Simulation summary

[transition-state theory on rev-vdW-DF2//r2SCAN+rVV10] dried non-crystalline SiO2 featuring exposed, strained Si sites and free OH groups at an areal density of 1.4 nm⁻², reaction HfCl4 → HfCl3* + Cl* at a full inhibitor layer of aniline (bound by aniline → C6H6N* + H*; 1.4 per nm²), less one molecule per cell,, A = 1.45 nm², P = 10 Pa (remark: not checked against measurements; one patch of a glass that a learned potential made; the slab has a lower form; with estimated vibrations): Arrhenius activation energy of the reaction from the adsorbed state (250 °C) = 0.79 eV, log10 of the rate constant of the reaction from the adsorbed state in s⁻¹ (250 °C) = 5.5, log10 of the reverse rate constant in s⁻¹ (250 °C) = -10.5, log10 of the reaction probability per collision (250 °C) = -1.0
[transition-state theory on ωB97M-V//r2SCAN+rVV10] amorphous Si3N4 with 4.3 NH2 and 4.3 NH per nm², reaction N-H* + Hf(MeCp)2Me(OMe) → N-Hf(MeCp)2Me* + MeOH (Hf(MeCp)2Me(OMe) = methoxo(methyl)bis(methylcyclopentadienyl)hafnium), 1.16 nm² cell, gas at 10 Pa (remark: r2SCAN+rVV10 missed its lab check on sticking probabilities; its edge-sharing tetrahedra may be unusually reactive; one patch of a glass that a learned potential made; the slab has a lower form): Arrhenius activation energy of the reaction from the adsorbed state (250 °C) = 0.93 eV, log10 of the rate constant of the reaction from the adsorbed state in s⁻¹ (250 °C) = 1.8, log10 of the reverse rate constant in s⁻¹ (250 °C) = 9.6, log10 of the reaction probability per collision (250 °C) = -7.6